Simulation summary

With r2SCAN, we obtain for ZrPd15In4 (space group P4/mmm, no. 123) a volume per atom of 16 A^3/atom. Calculations on CaMnFeGe2 (space group I-4m2, no. 119) with r2SCAN yield a magnetic moment per atom of 0.0 μ_B/atom. With r2SCAN, we obtain for Sc4Ag2O (space group I4/mmm, no. 139) (ISPIN = 1) an enthalpy of formation of -1.0 eV atom⁻¹. With r2SCAN+rVV10, we obtain for TlYSe2 (space group R-3m) an enthalpy of formation of -1.6 eV atom⁻¹. With r2SCAN, we obtain for ScGa3S6 (space group R3, no. 146) an enthalpy of formation of -1.0 eV atom⁻¹. Calculations on KLiBeO2 (space group C2/c) with r2SCAN yield a volume per atom of 10 A^3/atom. With r2SCAN, we obtain for Ag2CuSbS4 (space group I-4, no. 82) an incompressibility of 61 GPa. Calculations on CoC4H2O4·3H2O (space group Cc, no. 9) with r2SCAN+rVV10 yield a theoretical band-gap energy of 1.6 eV. With PET-OMat corrected by r2SCAN+U, we obtain for CoNb2(P2O7)3 (space group P2_1/c, no. 14) a CTE anisotropy Δα (max − min over a, b and c) between 300 K and 1200 K, from MD using a DFT-corrected force field of 13.7 ppm/K and a magnitude of the mean linear thermal expansion coefficient from 300 to 1200 K of 10.9 ppm/K. Calculations on Ag2CdSnTe3S (space group P1, no. 1) with r2SCAN yield a theoretical band-gap energy of 0.5 eV. With r2SCAN, we obtain for CaMn2As2 (space group P-3m1, no. 164) an enthalpy of formation of -0.9 eV atom⁻¹. With r2SCAN+rVV10, we obtain for the (101) surface of Sr(OH)2 (space group Pnma) a specific surface energy of 0.5 J/m^2.